Simulation summary

Hf2Si on Si(111), with segregated B was studied in r²SCAN, where its energy per unit interface area equals 0.93 J m-2. a Pd3Sn contact on N-terminated diamond (001) was studied in r²SCAN, where its energy per unit interface area equals 4.35 J m-2. Within r²SCAN, a ScAl3 contact on ZnO (0001) is found to have an energy per unit interface area of -5.57 J m-2. Within r²SCAN, a C49-TiSi2 contact on GaAs (110) is found to have an energy per unit interface area of 1.21 J m-2. an IrSi contact on Si (110), with Sb segregated at the interface was studied in r²SCAN, where its energy per unit interface area equals 1.21 J m-2. Within r²SCAN, Nb6C5 on AlGaN2(0001) is found to have an energy per unit interface area of -0.06 J m-2. a Zr contact on Si (001) was studied in r²SCAN, where its energy per unit interface area equals -3.03 J m-2. PdGa on GaAs(110) was studied in r²SCAN, where its energy per unit interface area equals 1.17 J m-2. WSi2 on Ga2AsP(001) was studied in r²SCAN, where its energy per unit interface area equals 1.76 J m-2. Within r²SCAN, a ScNiSi contact on ZnO (0001) is found to have an energy per unit interface area of -2.80 J m-2. an IrSi contact on CdS (000-1) was studied in r²SCAN, where its energy per unit interface area equals 1.57 J m-2. TaNi2Ga on GaP(001) was studied in r²SCAN, where its energy per unit interface area equals 1.12 J m-2.